First-principles data

Zn diffusion along the Σ5 (210)[001] symmetric tilt grain boundary in fcc Al was studied in r²SCAN (remark: this method missed its lab check), where its E_m of the substitutional Zn–Al vacancy pair along [001] equals 0.53 eV, its E_m of the substitutional Zn–Al vacancy pair along [1-20] equals 0.55 eV, its diffusion barrier of the Zn interstitial or interstitialcy along [001] equals 0.57 eV and its diffusion barrier of the Zn interstitial or interstitialcy along [1-20] equals 0.92 eV.